DFT results

Crystal  Space group  Theory  Computed maximum gap around the Fermi energy [eV]  Computed HOMO-LUMO energy gap ΔEHL [eV]
ordered GaSe0.75S0.25  Pmn2_1  r2SCANh  2.051  2.051